DFT results

Ge–Ge oxidation in Ge(GeH$_{3}$)(OH)F–GeH$_{3}$ (Ge cluster model) by CH3CO3H(aq) (extra explicit H2O: 3, etchant: 1 mol/L, reaction type: multistep oxidation) was studied in ωB97M-V/SMD//B3LYP-D4 (remark: this method missed its lab check; probably too high, as this functional overestimates saddles with a long O-O bond), where its electronic energy of transition state 2 with respect to the isolated reactants, Ge-O formation, Ge-Ge cleavage, O-O cleavage and H transfer equals 47.3 kJ/mol.
Within ωB97M-V/SMD//B3LYP-D4, the reaction of H$_{3}$PO$_{4}$ with the yttrium silicate model compound Y(OH)$_{2}$(H$_{2}$O)-OSi(OH)$_{3}$ to break the Y–O bond under aqueous conditions (3 additional explicit waters, etchant concentration 1 mol/L, via initial coordination of the entering group to the metal) (remark: this method missed its lab check; includes the metal's uptake of water; the metal may hold too few waters; forms with a further bridge, which can be much lower, were left out) is found to have an electronic energy of TS2 (Y–O bond formation) relative to separated reactants of -216.1 kJ/mol and a relative electronic energy of intermediate 2 with the bond uncleaved and a new ligand other than water at the metal center (separated reactants = 0) of -240.3 kJ/mol.